* adsorbate-free Mo(110), C atom (in C2H6N; bonded to 3 H and N; one of 2 alike) of the adsorbed product of the step Ti(NMe2)4 → Ti(NMe2)3* + NMe2*, coverage 0.89 per nm²: r2SCAN ΔSCF on r2SCAN+rVV10 geometries (remark: not checked against measurements; the product may have lower forms) core-level C 1s binding-energy shift (relative to C bonded to 3 H and N in gaseous Ti(NMe2)4, a mean over 8 such atoms, after adding the adsorbate-free surface's work function) -0.71 eV, initial-state part of the C 1s shift (relative to C bonded to 3 H and N in gaseous Ti(NMe2)4, a mean over 8 such atoms, after adding the adsorbate-free surface's work function) 1.62 eV, final-state (screening) part of the C 1s shift (relative to C bonded to 3 H and N in gaseous Ti(NMe2)4, a mean over 8 such atoms, after adding the adsorbate-free surface's work function) -2.33 eV
* am-Ga$_{2}$O$_{3}$, Ga atom (bonded to 4 O; 2.63 Å from the defect) at an O vacancy holding one H (charge +1; as H on metal; the missing O was bonded to 3 Ga; nearest metals Ga at 1.6 Å, Ga at 2.8 Å, Ga at 3.0 Å, Ga at 3.1 Å and Ga at 3.3 Å): HSE06 on r2SCAN geometries (remark: such values missed their lab check; a learned potential made the glass) ⁷¹Ga quadrupolar coupling constant C_Q 17.6 MHz
* zinc-blende GaAs (F-43m), C on As's site next to a vacancy of As, charge +1, spin 1/2, about Cs symmetry, nucleus: C with 4 Ga at 1.98 to 2.08 Å, part of the defect, 6.28 Å from the atom with the most spin: r2SCAN on HSE06 geometries (remark: this charge is never the stable one; in a test radical the isotropic part was over 25% off the all-electron value) A$_{iso}$(¹³C) 1.86 MHz, anisotropic ¹³C HFC A$_{aniso}$ (A∥ = A$_{iso}$ + 2A_aniso) 0.32 MHz
* gas-phase reaction between Nb(CH$_{3}$)$_{3}$Cl$_{2}$ and SiCl$_{3}$ yielding Nb(CH$_{3}$)$_{3}$Cl and SiCl$_{4}$ by abstraction: collision theory for hard spheres 5 Å across (remark: not checked against measurements; no saddle was found, and the real rate may be far lower) log10 of an upper limit on the rate constant (cm³ molecule⁻¹ s⁻¹) at 100 °C in the high-pressure limit -9.6, log10 of an upper limit on the rate constant (cm³ molecule⁻¹ s⁻¹) at 200 °C in the high-pressure limit -9.6, log10 of an upper limit on the rate constant (cm³ molecule⁻¹ s⁻¹) at 300 °C in the high-pressure limit -9.5, log10 of an upper limit on the rate constant (cm³ molecule⁻¹ s⁻¹) at 400 °C in the high-pressure limit -9.5
* interstitial H in a stack of monoclinic HfO2(010) between Mo(110) electrodes, 7.6 Å from the electrode's outer plane at interface 1, in the monoclinic HfO2, 9.4×10¹³ per cm²: LAK (remark: one site in one model) charge state of the defect when the electrode sets the Fermi level -1 e, ΔN$_{Bader}$ of the electrode due to the defect (positive for electrons gained) -0.26, Q$_{Bader}$(H) -0.56 e
* excess fluorine atom in a-TiN, in one cell, at the most stable site, with nearby atoms Ti 2.06, Ti 2.13, Ti 2.13 Å away: r²SCAN (remark: a most stable site has a host atom moved to another place, and a lower one may have been missed; a learned potential made the glass) F vibrational frequency (frozen host, lowest of three modes) 224 cm⁻¹, frozen-host F vibrational frequency ν$_{2}$ (second of three in ascending order) 319 cm⁻¹, ν$_{max}$ of the three F modes (host fixed) 397 cm⁻¹
* amorphous phase of In-Ga-Zn-O with 1:2:1 cation stoichiometry, O atom (bonded to 2 Ga and 2 Zn; 3.07 Å from the defect) at an O vacancy holding two H (charge +2; as one H on metal and a hydroxyl; the missing O was bonded to 2 Ga and 1 Zn; nearest metals Ga at 1.6 Å, Zn at 2.7 Å, Ga at 2.8 Å, Ga at 2.8 Å and Ga at 3.1 Å): r²SCAN (remark: such values missed their lab check; a learned potential made the glass) C_Q(¹⁷O) 4.11 MHz, EFG tensor asymmetry 0.62
* gas-phase reaction Ru(C2H5)Cp(CO)2 + Si(O)(OSiH3)2 → Ru(OSi(OSiH3)2(CH2CH3))Cp(CO)2, second reactant: a molecular model of a silanone, which is an Si=O; surface modeled: silica: ωB97M-V//ωB97X-D3(BJ) (remark: not checked against measurements) enthalpy change of the reaction at 298 K -217.4 kJ mol⁻¹, ΔG$_{rxn}$ (100 °C, 1 bar) -143.0 kJ mol⁻¹, ΔG$_{rxn}$ (200 °C, 1 bar) -122.4 kJ mol⁻¹, ΔG$_{rxn}$ (300 °C, 1 bar) -101.8 kJ mol⁻¹, ΔG$_{rxn}$ (400 °C, 1 bar) -81.3 kJ mol⁻¹
* silicon, Ti interstitial, charge 0, spin 1, about C3v symmetry, nucleus: Si with 4 Si at 2.34 to 2.35 Å, 4.52 Å from the atom with the most spin, mean of 6 alike: r2SCAN on HSE06 geometries (remark: the ground state is unsure; the isotropic part lacks core polarization) isotropic hyperfine constant a(²⁹Si) -6.48 MHz, b(²⁹Si) (A∥ = a + 2b) -0.13 MHz
* single Mn atom adsorbed on Au(100): transition-state theory on r2SCAN+rVV10 (remark: this method missed its lab check on barriers) Γ$_{hop}$ per path in the easiest direction at 25 °C 1.0 s⁻¹, Γ$_{hop}$ per path in the easiest direction at 100 °C 360 s⁻¹, Γ$_{hop}$ per path in the easiest direction at 250 °C 280000 s⁻¹, Γ$_{hop}$ per path in the easiest direction at 400 °C 1.1e+07 s⁻¹
* MgZn7Se8 (F-43m), interstitial C, an ordered alloy: r²SCAN (remark: the spin is unsure; a lower state may be missing) local magnetic moment on the C atom in charge state -1, within its PAW sphere 0.41 Bohr magnetons
* InMe3 adsorbed on hydroxylated α-Al2O3(1-102), with 4.1 terminal OH and 4.1 bridging OH per nm², coverage 0.82 per nm², intact: ωB97M-V//r2SCAN+rVV10 (remark: not checked against measurements) binding energy to the surface (negative if bound) -1.36 eV
* SiO$_{2}$(101) (α-cristobalite, 4.9 single silanols/nm²), reaction O-Ge(OEt)3* + NH3 → O-Ge(NH2)(OEt)2* + EtOH (co-reactant's ligand exchange; following O-H* + Ge(OEt)4 → O-Ge(OEt)3* + EtOH; the grafted Ge is bonded to one O of the surface), 1.63 nm² cell: r2SCAN+rVV10 highest occupied orbital energy E$_{HOMO}$ of the unreacted slab (vacuum level at zero) -7.24 eV, lowest unoccupied eigenvalue of the slab prior to the step (E$_{vac}$ = 0) -1.27 eV, top of the slab's occupied states referenced to vacuum after the step once any gaseous product has left -6.92 eV, vacuum-referenced LUMO level of the slab after the step and desorption of any gaseous product -1.32 eV
* boron nitride (F$\bar{4}$3m), Ar interstitial, in the lowest form on its migration path: HSE (remark: a rival form or path lies close; not checked against measurements) lowest principal elastic dipole moment at charge 0 (positive sign: defect expands the lattice) 19.6 eV, intermediate eigenvalue of the elastic dipole tensor in charge state 0 (positive for lattice expansion) 19.6 eV, maximum eigenvalue of the elastic dipole tensor P$_{ij}$ for q = 0 (positive = expansive) 104.5 eV
* Ga-doped Σ11 (113)[1$\bar{1}$0] symmetric tilt grain boundary in fcc Al, most stable interstitial site, one solute atom per 0.93 nm²: r²SCAN (remark: this method missed its lab check) E$_{seg}$ vs. substitutional solute in bulk Al (E$_{seg}$ < 0: segregation favored) 1.35 eV
* bare (001) surface of monoclinic HfO$_{2}$, Cl atom (in Cl3Si; bonded to Si, and to Hf of the surface) of reacted SiCl4 (split into Cl3Si (on Hf and O) and Cl (on Hf)), coverage 0.95 per nm²: r2SCAN ΔSCF on r2SCAN+rVV10 geometries (remark: not checked against measurements; the surface is metastable, as it has a lower form; includes a rearrangement of the slab; other products may be lower) Cl 2p3/2 BE shift (reference: Cl attached to Si in SiCl$_{4}$ vapor) -0.73 eV, Cl 2p3/2 CLS in the initial-state approximation, relative to Cl bonded to Si in isolated SiCl$_{4}$ molecules 0.55 eV, final-state component ΔE$_{final}$ of the Cl 2p3/2 shift from Cl bonded to Si in SiCl$_{4}$ gas -1.28 eV
* indium phosphide (F$\bar{4}$3m), ordered alloy formed by replacing 1 out of every 8 In atoms with B, neutral In7BP8 cell of symmetry F-43m, in tension along [111], other stresses relaxed: GGA-PBEsol (remark: not checked against measurements; the structure may change to another form before the highest stress; earlier instabilities weren't tested) engineering tensile strain at peak stress 21.9 %, solute-induced relative change in the host's ideal strength in tension -14.7 %
* iridium (Fm$\bar{3}$m), atomic chlorine adsorbed on the (111) surface, unreconstructed, with the B step (close-packed, with a triangular microfacet), on the vicinal (332) surface with terraces 12.5 Å wide, one Cl per 8.1 Å of step, with Cl at the step, in an hcp hollow, bonded to 1 Ir of the step's edge and 2 Ir of the terrace: GGA-PBEsol vertical position with respect to the bulk-terminated step edge (positive upward) 1.88 Å, lateral position relative to the bulk-terminated step edge (lower-terrace side positive) -1.47 Å, minimum Cl-Ir distance 2.40 Å
* GeSe$_{2}$ in non-crystalline form, reaction Ge-Se + NH3 → Ge-NH2 + H-Se of one molecule with one Ge-Se bond, at one 2.4 Å bond picked for a low transition state, with the attacked Ge bonded to 4 Se, and the leaving Se to 2 Ge at an angle of 79° to the bond: r2SCAN+rVV10 (remark: a learned potential made the glass; a higher saddle may lie on the way) ZPE correction to the TS energy (relative to the gas-phase molecule and the empty glass) -0.05 eV
* Al on Ga's site with added H near the interface of amorphous Al2O3 on β-Ga2O3(-201), 2.3 Å into the β-Ga2O3 from interface 1: HSE (remark: one site in one model; its depth differs with its charge; not checked against measurements) binding energy (positive if bound) relative to a free H atom (Fermi level at the VBM of β-Ga2O3) 5.36 eV, binding energy (positive if bound) relative to a free H atom (Fermi level at mid-gap of β-Ga2O3) 3.26 eV, binding energy (positive if bound) relative to a free H atom (Fermi level at the CBM of β-Ga2O3) 1.16 eV
* the product complex of the gas-phase ligand exchange GeH2Cl2 + AlH3 → GeH3Cl + AlH2Cl, singlet: ωB97X-D3(BJ) entropy with respect to the infinitely separated reactants (298 K, 1 bar) -128.5 J/(mol K), additional inter-reactant Cl–Al bond distance 2.45 Å, MBO of the extra Cl–Al bond between the two reactants 0.42, overall charge on the first reactant's atoms by Hirshfeld (stockholder) partitioning 0.03 e
* cobalt disilicide (Fm$\bar{3}$m), C atoms randomly occupying interstitial sites, 5.8 per 100 lattice sites, begun on the site that a learned potential chose: GGA-PBEsol (remark: the interstitials may not be on their most stable site; many defects may have changed form on relaxing; not fully relaxed) crystallographic density D$_{x}$ 4.99 g/cm³, volume dilatation referred to a perfect lattice of as many sites (uncertain by no less than 0.5 percentage points) 3.9 %
* SiGe etching by aqueous OH⁻ plus N(CH$_{3}$)$_{4}$⁺ (cluster Si(GeH$_{3}$)$_{3}$-GeH$_{3}$, Si-Ge bond broken), 3 further explicit waters, etchant at 1 mol/L, its parts already together, associative path: ωB97M-V/SMD//B3LYP-D4 (remark: this method missed its lab check; no saddle was found, so a constrained structure stands in for it) ΔG(isolated reactants → transition state 2) for cleavage of the Si–Ge bond at 25 °C 40.5 kJ mol⁻¹
* Si dangling bond (backed by three C) with added SH near the interface of SiO2 on the polar faces of 4H-SiC (model 3), 0.7 Å into the 4H-SiC from interface 1, the Si face, (0001), of 4H-SiC against SiO2: r²SCAN (remark: one site in one model; its depth differs with its charge; this method missed its lab check) bond length S-H (q = 0) 1.343 Å, harmonic S-H stretch wavenumber, charge state 0 2647 cm⁻¹, anharmonic sulfur-hydrogen stretching wavenumber, charge 0 2529 cm⁻¹, harmonic S-D stretching-mode wavenumber in the 0 charge state 1901 cm⁻¹, anharmonic fundamental S–²H stretch wavenumber, charge state 0 1840 cm⁻¹